DFT results

[AM05] L21 MnCo2Ge, Pt_Ge defect, 1/8 substitution: electronic DOS in a window of about ±0.4 eV centered on the Fermi energy = 0.596 states/eV per atom, maximum spin magnetic moment on a single atom = 3.021 μ_B
[PBEsol+DMFT] 2H-MoTe2: largest screened d-shell local moment in the paramagnetic phase = 0.000 μ_B, largest instantaneous d-shell magnetic moment = 1.784 μ_B
[r2SCAN+D3(BJ)] HRhS2 (Pmn2_1), two-dimensional crystal, 1 layer thick (remark: doubtful): harmonic average of the effective mass of holes over crystal directions = 1.685 m_0
[HSE03] PdAl6Ge2 (P31m), Ge_Al^× defect (11-fold site), 27-atom host supercell: electronic DOS in a window of about ±0.4 eV centered on the Fermi energy = 0.280 states/eV per atom